Calculations on Ca₂PbF₆ (P3̄m1, no. 164) with DFT (PBE) yield a hole conductivity effective mass (directional harmonic mean) of 4.865 m₀, a G_VRH of 28.99 GPa, a VRH Young's modulus of 76.69 GPa, a C11 of 104.4 GPa and a C12 of 53.13 GPa.
With DFT (PBE), we obtain for Li₂BiAsO₆ (R3, no. 146) (remark: doubtful) a hole conductivity effective mass (directional harmonic mean) of 4.180 m₀.
With DFT (PBEsol), we obtain for In₂Hf₂O₇ (C2/m, no. 12) a hole conductivity effective mass (directional harmonic mean) of 2.153 m₀.
With SCAN, we obtain for Ga₃AlP₃Sb (Pmm2, no. 25) a hole conductivity effective mass (directional harmonic mean) of 0.203 m₀.
With PBE+D3(BJ), we obtain for Hf₂SnS₆ (C2/m, no. 12) a hole conductivity effective mass (directional harmonic mean) of 0.651 m₀.
With DFT (PBEsol), we obtain for BaAl₂B₂O₇ (R32, no. 155) (remark: doubtful) a hole conductivity effective mass (directional harmonic mean) of 5.060 m₀.
With r²SCAN+D3(BJ), we obtain for a 2D slab of monoclinic indium(II) selenide (2 layers thick) a hole conductivity effective mass (directional harmonic mean) of 2.597 m₀.
Calculations on Mg₄SnGeSi₂N₈ (P1, no. 1) with RPBE+D3 yield a hole conductivity effective mass (directional harmonic mean) of 1.998 m₀.
With r²SCAN+D3(BJ), we obtain for Hf₂SSe₃ (Pm, no. 6) a hole conductivity effective mass (directional harmonic mean) of 0.293 m₀.
With DFT (PBE), we obtain for LaMnFeIr₂As₁₂ (P1̄, no. 2) a hole conductivity effective mass (directional harmonic mean) of 0.144 m₀ and a LaMn₂Ir₂As₁₂–LaFe₂Ir₂As₁₂ mixing energy (C2/m endmembers as reference) of -22.44 meV/atom.
Calculations on pyrite-type magnesium ditelluride with r2SCAN meta-GGA yield a hole conductivity effective mass (directional harmonic mean) of 0.563 m₀.
With DFT (PBEsol), we obtain for ZnCdIn₄S₈ (F4̄3m, no. 216) a hole conductivity effective mass (directional harmonic mean) of 0.956 m₀ and a ZnIn₂S₄–CdIn₂S₄ mixing energy (Fd3̄m endmembers as reference) of 6.553 meV/atom.